Compound & System & Functional & Remark & Cobalt 2p3/2 core-electron binding energy shift (ΔCEBE) from the same level in the substrate [eV] \\
\hline
adsorbate-free Co(0001) & surface Co atom (bonded to 9 Co, and to C and Mo of the adsorbate; level with the adsorbate-free surface's top heavy atom) beside intact adsorbed Mo(CO)6, at a coverage of 1.19/nm² & PBEsol ΔSCF on r2SCAN+rVV10 geometries & its lab check passed, but had no case like this; at best metastable, as a reacted form is lower; about the mean of a spin-split line & -0.01 \\